formula; system; functional; remark; adsorption energy per NH3 relative to the bare film (negative if favorable) [eV]
vacuum-separated Hf0.5Zr0.5O2 (100) slab containing 8 cation planes and constructed from the tetragonal structure (space group P42/nmc); indexed on a 3.6 × 3.6 × 5.2 Å cell, Hf and Zr in alternate planes, with 3 NH3 taken up on each face per 37 Å² cell; r2SCAN on r2SCAN+rVV10 geometries; "not checked against measurements; the bare film is only metastable"; -1.039